When a hydrogen–nitrogen defect pair (H<sub>i</sub>–N<sub>i</sub>) in m-HfO<sub>2</sub> (net spin moment: 1 μB for charge +1, 0 μB for charge 0, metastable defect configuration for charge 0) is calculated with HSE06 (remark: one charge is never the lowest (negative U); such values missed their lab check), the 0 K emission peak width (FWHM) for capture of a CBM electron by the +1 charge state is 0.59 eV.